Calculated properties

* (10-10)-oriented hexagonal iron germanide surface [P6/mmm, #191], 14.3 Å thick: DFT-PBE ⟨dNN⟩ 2.450 Å, vertical distance between the film's topmost and bottommost nuclei 13.00 Å, shortest interatomic distance d_min 2.381 Å
* (110)-oriented monoclinic cadmium pyrovanadate surface [C2/m, #12], 11.1 Å thick: DFT-PBE ⟨dNN⟩ 1.815 Å, vertical distance between the film's topmost and bottommost nuclei 10.05 Å, shortest interatomic distance d_min 1.700 Å
* (110)-oriented tetragonal Li2ClF surface [P4/mmm, #123], 11.8 Å thick: DFT-r2SCAN ⟨dNN⟩ 2.142 Å, vertical distance between the film's topmost and bottommost nuclei 10.08 Å, shortest interatomic distance d_min 1.858 Å
* Ru [Fm-3m], (001) surface, 13.1 Å film: DFT (LDA) ⟨dNN⟩ 2.600 Å, vertical distance between the film's topmost and bottommost nuclei 11.08 Å, shortest interatomic distance d_min 2.571 Å
* (001)-oriented rock-salt cadmium selenide surface, 11.5 Å thick: DFT-PBE ⟨dNN⟩ 2.788 Å, vertical distance between the film's topmost and bottommost nuclei 8.835 Å, shortest interatomic distance d_min 2.761 Å
* TaRe [Cmmm], (100) surface, 6.3 Å film: DFT (LDA) ⟨dNN⟩ 2.562 Å, vertical distance between the film's topmost and bottommost nuclei 4.679 Å, shortest interatomic distance d_min 2.541 Å
* (0001)-oriented C40 tantalum disilicide surface, 13.1 Å thick: DFT-PBEsol ⟨dNN⟩ 2.572 Å, vertical distance between the film's topmost and bottommost nuclei 11.12 Å, shortest interatomic distance d_min 2.519 Å
* (11-20)-oriented hexagonal ZrHf surface [P-6m2, #187], 4.8 Å thick: DFT-PBE ⟨dNN⟩ 2.975 Å, vertical distance between the film's topmost and bottommost nuclei 3.037 Å, shortest interatomic distance d_min 2.932 Å
* ZnTe [F-43m], (110) surface, 6.6 Å film: DFT-PBE ⟨dNN⟩ 2.622 Å, vertical distance between the film's topmost and bottommost nuclei 4.697 Å, shortest interatomic distance d_min 2.607 Å
* monoclinic Ni2CuI6 [C2/m, #12], two-dimensional structure, 2-layer-thick film: PBE+D3(BJ) (remark: not the ground state) ⟨dNN⟩ 2.694 Å, separation of the outermost nuclei along the surface normal 9.701 Å, average layer spacing d_avg 6.475 Å
* Sb3GaSe3STe2, sheet: DFT-PBEsol ⟨dNN⟩ 2.705 Å, separation of the outermost nuclei along the surface normal 6.586 Å, a 3.974 Å, lattice constant b 7.044 Å, mean separation ⟨d⟩ between selenium and its 3 closest neighbors 2.770 Å, mean separation ⟨d⟩ between sulfur and its 3 closest neighbors 2.705 Å
* (11-20)-oriented rhombohedral HfTiCN surface [R3m, #160], 7.9 Å thick: DFT-PBE ⟨dNN⟩ 2.104 Å, vertical distance between the film's topmost and bottommost nuclei 6.323 Å, shortest interatomic distance d_min 2.011 Å
* (110)-oriented tetragonal InScY2N4 surface [P4mm, #99], 7.1 Å thick: DFT-PBEsol ⟨dNN⟩ 2.262 Å, vertical distance between the film's topmost and bottommost nuclei 4.804 Å, shortest interatomic distance d_min 2.150 Å
* AlNaSi, (100)-oriented film, approx. thickness 8 Å, Zn instead of the outermost Al: DFT (LDA) ⟨dNN⟩ 2.640 Å, separation of the outermost nuclei along the surface normal 6.197 Å, nearest-neighbour distance from a substitution site to the rest of the slab 2.402 Å
* zinc-blende InP [F-43m], (110) surface, 6.2 Å film: DFT (LDA) ⟨dNN⟩ 2.506 Å, vertical distance between the film's topmost and bottommost nuclei 4.572 Å, shortest interatomic distance d_min 2.490 Å
* SnF2 [Fm-3m], (111) surface, 6.7 Å film: DFT-PBEsol (remark: doubtful) ⟨dNN⟩ 2.251 Å, vertical distance between the film's topmost and bottommost nuclei 3.782 Å, shortest interatomic distance d_min 2.184 Å
* (110)-oriented B2 AgSc surface [Pm-3m, #221], 9.7 Å thick: DFT-PBE ⟨dNN⟩ 2.885 Å, vertical distance between the film's topmost and bottommost nuclei 7.256 Å, shortest interatomic distance d_min 2.861 Å
* (110)-oriented zinc-blende indium nitride surface, 10.6 Å thick: DFT-r2SCAN ⟨dNN⟩ 2.125 Å, vertical distance between the film's topmost and bottommost nuclei 8.930 Å, shortest interatomic distance d_min 2.064 Å
* L10 NiFe [P4/mmm], (110) surface, 10.5 Å film: DFT-PBEsol ⟨dNN⟩ 2.447 Å, vertical distance between the film's topmost and bottommost nuclei 8.719 Å, shortest interatomic distance d_min 2.424 Å
* (001)-oriented cubic tin disulfide surface [Fd-3m, #227], 7.8 Å thick: DFT-PBEsol ⟨dNN⟩ 2.513 Å, vertical distance between the film's topmost and bottommost nuclei 5.643 Å, shortest interatomic distance d_min 2.463 Å
* monoclinic PtP2SnSe6 [C2, #5], two-dimensional structure, 2-layer-thick film: rev-vdW-DF2 ⟨dNN⟩ 2.303 Å, separation of the outermost nuclei along the surface normal 10.82 Å, average layer spacing d_avg 6.819 Å
* (110)-oriented tetragonal Al2CuCo surface [P4/mmm, #123], 4.0 Å thick: DFT-PBEsol ⟨dNN⟩ 2.480 Å, vertical distance between the film's topmost and bottommost nuclei 2.098 Å, shortest interatomic distance d_min 2.455 Å
* (110)-oriented tetragonal NbTiHfN3 surface [I4mm, #107], 6.6 Å thick: DFT-PBEsol ⟨dNN⟩ 2.092 Å, vertical distance between the film's topmost and bottommost nuclei 4.648 Å, shortest interatomic distance d_min 1.983 Å
* (110)-oriented orthorhombic Cu3Ni surface [Pmmm, #47], 6.2 Å thick: DFT-PBE ⟨dNN⟩ 2.503 Å, vertical distance between the film's topmost and bottommost nuclei 4.194 Å, shortest interatomic distance d_min 2.458 Å
* (010)-oriented cementite-type Pd3P surface, 11.1 Å thick: DFT-PBEsol ⟨dNN⟩ 2.306 Å, vertical distance between the film's topmost and bottommost nuclei 9.885 Å, shortest interatomic distance d_min 2.280 Å
* (11-20)-oriented trigonal diniobium carbide surface [P-3m1, #164], 7.8 Å thick: DFT-PBE ⟨dNN⟩ 2.119 Å, vertical distance between the film's topmost and bottommost nuclei 6.098 Å, shortest interatomic distance d_min 2.083 Å
* (110)-oriented orthorhombic GeSiO4 surface [C2221, #20], 15.2 Å thick: DFT-PBE ⟨dNN⟩ 1.664 Å, vertical distance between the film's topmost and bottommost nuclei 14.08 Å, shortest interatomic distance d_min 1.620 Å
* NiAgAl2 [R-3m], (11-20) surface, 4.2 Å film: DFT-PBEsol ⟨dNN⟩ 2.510 Å, vertical distance between the film's topmost and bottommost nuclei 2.906 Å, shortest interatomic distance d_min 2.364 Å
* (11-20)-oriented rhombohedral Pb2SSe surface [R-3m, #166], 6.4 Å thick: DFT-PBEsol (remark: doubtful: the cell's symmetry or starting geometry may have kept it from a lower structure) ⟨dNN⟩ 2.890 Å, vertical distance between the film's topmost and bottommost nuclei 4.199 Å, shortest interatomic distance d_min 2.854 Å
* (11-20)-oriented hexagonal YBe2N2Br surface [P-6m2, #187], 9.4 Å thick: DFT-PBE (remark: doubtful: the cells may differ in a second way, such as a distortion that only some of them made, so their differences needn't come from the stated change) ⟨dNN⟩ 1.822 Å, vertical distance between the film's topmost and bottommost nuclei 11.37 Å, shortest interatomic distance d_min 1.596 Å
* MoP [P-6m2], (11-20) surface, 8.1 Å film: DFT-PBE ⟨dNN⟩ 2.422 Å, vertical distance between the film's topmost and bottommost nuclei 6.753 Å, shortest interatomic distance d_min 2.390 Å
* 2-MnP4 [P-1], (010) surface, 16.3 Å film: DFT-PBE (remark: doubtful) ⟨dNN⟩ 2.207 Å, vertical distance between the film's topmost and bottommost nuclei 14.52 Å, shortest interatomic distance d_min 2.133 Å